DFT results

| Crystal | Space group | Case | Functional | Remark | Result |
|---|---|---|---|---|---|
| an isolated pair of neutral H and Hg atoms | - | lowest electronic state found, positive if the Hg end is positive | scalar-relativistic r2SCAN | - | dipole moment μ at an interatomic distance of 0.07 Å -0.18 D; dipole moment μ at an interatomic distance of 0.1 Å -0.17 D; dipole moment μ at an interatomic distance of 0.125 Å -0.17 D; dipole moment μ at an interatomic distance of 0.15 Å -0.18 D; dipole moment μ at an interatomic distance of 0.2 Å -0.21 D; dipole moment μ at an interatomic distance of 0.25 Å -0.26 D |
| beta-silicon nitride | P6_3/m | substitutional O impurity at the N site paired with a vacancy on the N sublattice, charge +1, spin 1/2, on the N site with 3 Si at a mean 1.73 Å and the N site with 3 Si at a mean 1.74 Å, about Cs symmetry, nucleus: Si with 3 N at 1.71 Å, 2.51 Å from the atom with the most spin | PBEsol on HSE06 geometries | this charge is never the stable one; the isotropic part lacks core polarization | A_iso(²⁹Si) -260 MHz; anisotropic HF interaction constant b for ²⁹Si (defined by A∥ = a + 2b) -24.4 MHz |
| MoOBr2 + Br⁺ + 2e⁻ channel in the electron ionization of gas-phase MoOBr3 | - | - | r2SCAN-D4//ωB97X-D3(BJ) | not checked against measurements | thermochemical threshold Eth(0 K) 14.83 eV |
| Mo(110), with half a layer of O in threefold hollows (2×1) | - | surface Mo atom (bonded to O, H and 10 Mo, and to F of the adsorbate; 1.2 Å below the adsorbate-free surface's top heavy atom) beside reacted HF (split into F (on Mo) and H (on Mo)), coverage 0.89 per nm² | PBEsol ΔSCF on r2SCAN+rVV10 geometries | its lab check passed, but had no case like this; other products may be lower | EB(Mo 3d5/2) (EF = 0, calibrated to one experimental line) 228.07 eV; Mo 3d5/2 chemical shift referenced to the substrate's own Mo 3d5/2 line 0.17 eV |
| gas-phase reaction SnCl3(NHEt) → SnCl3 + NHEt | - | - | ωB97M-V//PBE0-D3(BJ) | not checked against measurements | bond dissociation energy at 298 K (as an enthalpy) 271.7 kJ/mol; Gibbs free energy change of the reaction at 298 K and 1 bar 218 kJ/mol; Gibbs free energy change of the reaction at 500 K and 1 bar 180 kJ/mol; Gibbs free energy change of the reaction at 700 K and 1 bar 142 kJ/mol |
| monoclinic (P21/c) ZrO2 with Ge on 6.25% of the cation sites | - | clamped to the polar phase's (001) plane at +3% biaxial strain, in its own lowest orientation, one quasi-random Zr30Ge2O64 cell | r2SCAN+rVV10 | - | effective coordination number of Ge 5.0; average bond length of Ge 1.893 Å; effective coordination number of Zr 6.4; average bond length of Zr 2.137 Å; effective coordination number of O 3.2; average bond length of O 2.120 Å |
| amorphous InGaZnO4 with a low mass density of 5.53 g cm⁻³ | - | O atom (neighbours Ga at 1.77 Å (which has 3 O), In at 2.18 Å (5 O), In at 2.21 Å (5 O); 2.66 Å from the defect) at an O vacancy (charge +2; the missing O was bonded to 1 In, 1 Ga and 2 Zn; nearest metals Ga at 2.4 Å, In at 2.5 Å, Zn at 2.5 Å, Zn at 2.8 Å and Ga at 3.2 Å) | r2SCAN ΔSCF | not checked against measurements; a learned potential made the glass; without the cell's charged background, about 0.2 eV higher per unit of positive charge | O 1s chemical shift in binding energy, referenced to the average of all O sites in the defect-free film 0.35 eV |
| ZB Al0.75Sc0.25N containing germanium dopants on 6.25% of cation sites and compensating cation vacancies at a site fraction of 2.08% | - | fully relaxed, single Al32Sc12Ge3N48 SQS | r2SCAN+rVV10 | - | volume per cation 22.78 Å³ |
| gas-phase reaction BMeF2 → BF2 + Me | - | - | a collision-limit estimate on r2SCAN-D4//PBE0-D3(BJ) | not checked against measurements | log10 k∞ (s⁻¹), upper bound, 200 °C -29.2; log10 k∞ (s⁻¹), upper bound, 300 °C -20.9; log10 k∞ (s⁻¹), upper bound, 400 °C -15.1 |
| Yb-doped m-ZrO2 (P21/c), 12.5 cat% Yb, with 3.12% compensating O vacancies | - | fully relaxed, single Zr28Yb4O62 SQS | DFT-HSE06 | not checked against measurements | pseudocubic lattice parameter, shortest axis 5.191 Å; bpc (apc ≤ bpc ≤ cpc) 5.221 Å; longest cell edge in the pseudocubic setting 5.335 Å |
| Ru(0001), with a quarter layer of O in hcp hollows (2×2) | - | N atom (in H3N2; bonded to H and N, and to 2 Ru of the surface) of the adsorbed product of the step N2H4 → NHNH2* + H* (N2H4 dissociates at a bond to H), coverage 0.99 per nm² | r2SCAN+rVV10 | the product may have lower forms | N–H bond length 1.02 Å; d(N–N) 1.44 Å; d(N–Ru_surf) 2.08 Å; height above the topmost non-hydrogen atom of the adsorbate-free surface 0.5 Å |
| the reaction Al(N(CH3)2)F2* → Al(N(CH3)2)F* + F* on Al-terminated RuAl(100) | - | - | harmonic transition-state theory on RPBE//rev-vdW-DF2 | - | log10 of the rate constant of the forward reaction in s⁻¹ at 200 °C 0.9; log10 of the rate constant of the forward reaction in s⁻¹ at 300 °C 3.0; log10 of the rate constant of the forward reaction in s⁻¹ at 400 °C 4.4; lg(k_rev/s⁻¹) at 300 °C, site-normalised, unit coverages 8.1; log10 of the reactive uptake coefficient per gas-surface collision at T = 300 °C -0.1 |